Within r²SCAN+rVV10, the neutral molybdenum vacancy in Mo2CrPtN in P4/mmm (vs. pure elements, 30 atoms/cell) (remark: doubtful: it includes the strain energy of another functional's geometry) is found to have a formation energy of 1.12 eV. Within TM, the neutral carbon vacancy (site 1 of 5) in ZrWTi3C5 in R3m (vs. pure elements, 40 atoms/cell) (remark: doubtful: it includes the strain energy of another functional's geometry) is found to have a formation energy of 0.95 eV. A neutral strontium-on-calcium antisite defect in SrCaSi in P31m (vs. pure elements, 27 atoms/cell) was studied in PBEsol+D3(BJ) (remark: doubtful: it includes the strain energy of another functional's geometry), where its formation energy equals 0.16 eV. A neutral In vacancy (site 2 of 5) in In5GaN4As2 in Cm (24-atom cell, from the pure elements) was studied in DFT-PBEsol (remark: doubtful: it relaxed to a cell whose proportions differ from the given one's by over 8%), where its formation energy equals 3.63 eV. Within OFR2, a neutral O vacancy in Zr4C2NO in R-3m (32-atom cell, from the pure elements) (remark: doubtful: it includes the strain energy of another functional's geometry) is found to have a formation energy of 4.83 eV. The neutral aluminum vacancy (site 1 of 6) in Ir3RhAl6 in P3m1 (vs. pure elements, 30 atoms/cell) was studied in DFT-PBEsol, where its formation energy equals 3.38 eV. Within optPBE-vdW, the neutral carbon vacancy (next to 3 Al and 3 Zr) in Al4HfZr2C6 in R-3m (vs. pure elements, 52 atoms/cell) (remark: doubtful: it includes the strain energy of another functional's geometry) is found to have a formation energy of 1.17 eV. Neutral interstitial boron in Hf4Zr3N8 in C2/m (vs. pure elements, 30 atoms/cell) was studied in DFT-r2SCAN (remark: doubtful), where its formation energy equals 2.63 eV. Within r²SCAN+SOC, a neutral Sb vacancy in Sr4Bi2Sb in I-42d (28-atom cell, from the pure elements) (remark: doubtful: it includes the strain energy of another functional's geometry) is found to have a formation energy of 1.51 eV. Neutral interstitial nitrogen in BaCa in R-3m (32-atom supercell, Ca-rich conditions) was studied in AM05 (remark: doubtful: it includes the strain energy of another functional's geometry), where its formation energy equals -2.14 eV. A neutral germanium-on-silicon antisite defect in HfGeSiN4 in I212121 (vs. pure elements, 28 atoms/cell) was studied in rSCAN (remark: doubtful: it includes the strain energy of another functional's geometry), where its formation energy equals 2.85 eV. The neutral palladium vacancy in TiPdNi4 in F-43m (vs. pure elements, 24 atoms/cell) was studied in OFR2 (remark: doubtful: it includes the strain energy of another functional's geometry), where its formation energy equals 2.42 eV. A neutral native palladium interstitial in LuPd2Si2 in I4/mmm (vs. pure elements, 25 atoms/cell) was studied in r²SCAN+SOC, where its formation energy equals 1.40 eV. Within PET-OMat-S (machine-learned potential), a neutral Ga vacancy in CrGa4 in Im-3m (25-atom cell, Ga-rich) is found to have a formation energy of 2.36 eV. Within DFT-r2SCAN, a neutral lanthanum-on-palladium antisite defect (site 3 of 3) in La2PtPd5 in Pbam (vs. pure elements, 32 atoms/cell) is found to have a formation energy of 0.93 eV. Within DFT-HSE06, a neutral Mo-on-S antisite (site 6 of 7) in TiMo3S7Te in P3m1 (36-atom cell, from the pure elements) (remark: doubtful: it includes the strain energy of another functional's geometry) is found to have a formation energy of 4.87 eV. A neutral Pb interstitial in PbVO3Cl in Pnma (48-atom cell, from the pure elements) was studied in r²SCAN+rVV10 (remark: doubtful: it includes the strain energy of another functional's geometry), where its formation energy equals 1.71 eV. The neutral yttrium vacancy in YSc4 in I4/mmm (25-atom supercell, Y-rich conditions) was studied in DFT-PBEsol, where its formation energy equals 1.50 eV. Within rVV10, the neutral selenium vacancy (site 5 of 9) in Hf4TaSSe9 in P1 (vs. pure elements, 30 atoms/cell) is found to have a formation energy of 3.02 eV. The neutral platinum vacancy in MgScPtCu in F-43m (vs. pure elements, 32 atoms/cell) was studied in DFT-r2SCAN, where its formation energy equals 2.89 eV. Within r²SCAN+D3(BJ)-ATM+SOC, the neutral nitrogen vacancy (site 5 of 5) in In4AlN5 in Cm (vs. pure elements, 30 atoms/cell) (remark: doubtful: it includes the strain energy of another functional's geometry) is found to have a formation energy of 2.60 eV. The neutral silicon vacancy (site 5 of 8) in SiGe in R3m (48-atom supercell, Si-rich conditions) was studied in DFT-PBEsol (remark: doubtful), where its formation energy equals 2.48 eV. Within MACE-MPA-0 (machine-learned potential), the neutral aluminum vacancy in Na3AlAs2 in Ibam (vs. pure elements, 48 atoms/cell) is found to have a formation energy of 2.56 eV. A neutral W vacancy (next to 6 Nb and 2 W) in Nb3W5 in Im-3m (32-atom cell, Nb-rich) was studied in DFT-PBEsol, where its formation energy equals 3.47 eV. Within DFT-PBEsol, a neutral ruthenium-on-tantalum antisite defect in Ta2CrRu in Fm-3m (vs. pure elements, 32 atoms/cell) is found to have a formation energy of 1.69 eV. Within MACE-MPA-0 (machine-learned potential), the neutral nickel vacancy (11-fold site) in FeNi5P in P4/mmm (vs. pure elements, 28 atoms/cell) is found to have a formation energy of 1.36 eV. A neutral bismuth-on-palladium antisite defect in Ba5Pd2Bi in Fmmm (vs. pure elements, 32 atoms/cell) was studied in vdW-DF3-opt2 (remark: doubtful: it includes the strain energy of another functional's geometry), where its formation energy equals -1.15 eV. The neutral magnesium vacancy (site 3 of 3) in Sr2Mg4SnGe3 in P-4m2 (vs. pure elements, 30 atoms/cell) was studied in DFT-r2SCAN, where its formation energy equals 0.61 eV. A neutral native platinum interstitial in Sr3Pt4Zn4 in I-42m (vs. pure elements, 33 atoms/cell) was studied in SevenNet-l3i5 (machine-learned potential), where its formation energy equals -0.11 eV. The neutral selenium vacancy (site 1 of 3) in ZnGaAlSe3Te in P1 (vs. pure elements, 35 atoms/cell) was studied in DFT (LDA) (remark: doubtful: it includes the strain energy of another functional's geometry), where its formation energy equals 3.02 eV. A neutral tellurium-on-selenium antisite defect (site 2 of 2) in PtSeTe in C2/m (vs. pure elements, 36 atoms/cell) was studied in MACE-MPA-0 (machine-learned potential) (remark: doubtful: it includes the strain energy of another functional's geometry), where its formation energy equals 0.06 eV. The neutral magnesium vacancy in MgLa3O in Pm-3m (vs. pure elements, 40 atoms/cell) was studied in MACE-MPA-0 (machine-learned potential), where its formation energy equals 1.55 eV.